Calculated properties

When a WSeS/HfSe₂ heterobilayer is calculated with r²SCAN+rVV10 with HSE06 band edges (remark: this method failed a lab check: barrier for holes), the band offset VBM(HfSe₂) − VBM(WSeS) is 0.031 eV. When Im-3m V(100) on Cmc21 Ag2GeS3(110) is calculated with r²SCAN+rVV10 with HSE06 band edges (remark: this method failed a lab check: a barrier's change between two metals on one substrate), the barrier height ΦBn is 0.17 eV and the barrier height ΦBp is 1.46 eV.